1. Sn₃S₅Se (P3m1): PBE+D3(BJ) a 3.697 angstrom, c lattice constant 17.61 angstrom
2. AlY₃Sc₂N₆ (P2/m), S substitutional on N (SN) (next to 2 Sc and 4 Y), 1 in 12: GGA-PBE a 5.794 angstrom, cell parameter along the b axis 3.344 angstrom, c lattice constant 8.153 angstrom, mean distance between the dopant and its 6 nearest neighbours 2.531 angstrom, relative change in volume per atom 3.751 %
3. Al₂GaN₂As (P2₁): GGA-PBE a 5.932 angstrom, cell parameter along the b axis 5.527 angstrom, c lattice constant 5.940 angstrom, calculated density 4.431 g/cm^3, mean nearest-neighbour distance 2.022 angstrom, conventional unit cell angle β 119.3 °
4. Pt₂SSe₃ (P3m1): PBE+D3(BJ) a 3.724 angstrom, c lattice constant 9.513 angstrom, calculated density 9.579 g/cm^3, mean nearest-neighbour distance 2.490 angstrom, average bond length from Se to its 3 closest atoms 2.512 angstrom
5. MoSnS₄ (P-6m2), In substitutional on Sn (InSn), 11.1% In: PBE+D3(BJ) a 3.366 angstrom, c lattice constant 11.87 angstrom, mean distance between the dopant and its 6 nearest neighbours 2.580 angstrom, relative change in volume per atom -0.172 %
6. GaScO₃ (Cm), Cd substitutional on Sc (CdSc) (6-fold site), 1 in 6: r²SCAN a 11.95 angstrom, cell parameter along the b axis 3.116 angstrom, c lattice constant 6.462 angstrom, mean distance between the dopant and its 6 nearest neighbours 2.307 angstrom, relative change in volume per atom 2.177 %
7. MnB₂ (P6/mmm), Hf substitutional on Mn (HfMn), 1 in 8: GGA-PBEsol a 2.995 angstrom, c lattice constant 3.026 angstrom, mean distance between the dopant and its 12 nearest neighbours 2.354 angstrom, relative change in volume per atom 4.711 %
8. CaCN₂ (C2/m), under -0.5% of biaxial strain in the (0001) plane: GGA-PBEsol a 6.312 angstrom, cell parameter along the b axis 3.645 angstrom, c lattice constant 5.369 angstrom
9. C15b Laves phase SnCu₄Mg, Li substitutional on Mg (LiMg), 1 in 4: GGA-PBE a 7.073 angstrom, mean distance between the dopant and its 16 nearest neighbours 2.951 angstrom, relative change in volume per atom -0.662 %
10. Cu₂TiZr (Cm): GGA-PBEsol a 6.194 angstrom, cell parameter along the b axis 8.188 angstrom, c lattice constant 4.955 angstrom
11. beta-AgI, Se substitutional on I (SeI), 1 in 18: GGA-PBEsol a 4.525 angstrom, c lattice constant 7.427 angstrom, mean distance between the dopant and its 4 nearest neighbours 2.515 angstrom, relative change in volume per atom -1.754 %
12. CuSe, (110) slab, about 8 Å thick: GGA-PBEsol a 3.819 angstrom, cell parameter along the b axis 5.400 angstrom, mean nearest-neighbour distance 2.288 angstrom, thickness d from the bottommost to the topmost atom 6.126 angstrom
13. ZnAl6SnN8 (Pm), C substituting for N (site 4 of 6), 1 in 16: GGA-PBE a 5.204 angstrom, cell parameter along the b axis 6.385 angstrom, c lattice constant 5.540 angstrom, mean distance between the dopant and its 4 nearest neighbours 2.006 angstrom, relative change in volume per atom 0.881 %
14. AlGa₇P₃As₅ (Pm), Si substitutional on Ga (SiGa) (site 4 of 7), 7.14% Si: GGA-PBEsol a 6.830 angstrom, cell parameter along the b axis 3.963 angstrom, c lattice constant 13.05 angstrom, mean distance between the dopant and its 4 nearest neighbours 2.400 angstrom, relative change in volume per atom 0.276 %
15. Cd₂MgCl₆ (P-31m): r2SCAN+D3(BJ) a 6.519 angstrom, c lattice constant 5.818 angstrom, calculated density 3.582 g/cm^3, mean nearest-neighbour distance 2.539 angstrom, mean layer spacing 5.818 angstrom
16. SnO, ultrathin sheet: GGA-PBEsol a 3.769 angstrom, mean nearest-neighbour distance 2.221 angstrom, thickness d from the bottommost to the topmost atom 2.351 angstrom, average bond length from Sn to its 4 closest atoms 2.221 angstrom
17. PtSnS₄ (P3m1), Bi substitutional on Sn (BiSn) (site 1 of 2), 1 in 6: PBE+D3(BJ) a 3.623 angstrom, c lattice constant 21.70 angstrom, mean distance between the dopant and its 6 nearest neighbours 2.707 angstrom, relative change in volume per atom 0.500 %
18. BN (P-6m2), under -3% of biaxial strain in the (0001) plane: rev-vdW-DF2 a 2.435 angstrom, c lattice constant 6.464 angstrom; vs experiment: unstrained BN (α-BN, graphite type, P-6m2): a = 2.504, c = 6.674 Å
19. ferroelectric orthorhombic HfO₂: GGA-PBEsol a 5.228 angstrom, cell parameter along the b axis 5.017 angstrom, c lattice constant 5.041 angstrom, calculated density 10.57 g/cm^3, mean nearest-neighbour distance 2.059 angstrom, shortest interatomic distance 2.030 angstrom; vs experiment: HfO2 (phase not stated): density 10.2 g/cm³
20. FeZr₆Te₂ (P31m), Se substitutional on Te (SeTe), 1 in 6: r²SCAN a 7.768 angstrom, c lattice constant 3.591 angstrom, mean distance between the dopant and its 9 nearest neighbours 2.928 angstrom, relative change in volume per atom -1.402 %
21. Zn₃CdS₄ (P-43m), Al substitutional on Zn (AlZn), 1 in 12: GGA-PBE a 5.587 angstrom, mean distance between the dopant and its 4 nearest neighbours 2.311 angstrom, relative change in volume per atom 1.587 %
22. Al₂GaInSc₈N₁₂ (P-1): r²SCAN a 6.282 angstrom, cell parameter along the b axis 6.283 angstrom, c lattice constant 8.209 angstrom
23. Ag2AlGaTe4 (I-4): r²SCAN a 6.364 angstrom, c lattice constant 12.12 angstrom
24. ScZn2Te3H (P-6m2): GGA-PBEsol a 3.878 angstrom, c lattice constant 10.69 angstrom, calculated density 6.675 g/cm^3, mean nearest-neighbour distance 2.636 angstrom, shortest interatomic distance 2.239 angstrom